Simulation summary

With r2SCAN, we obtain for BaCrF6 (R-3m) (at 4 GPa) a ΔV/V of -5.451 %.
Calculations on In4NP2As (R3m) (at 6 GPa) with r2SCAN yield a ΔV/V of -6.888 %.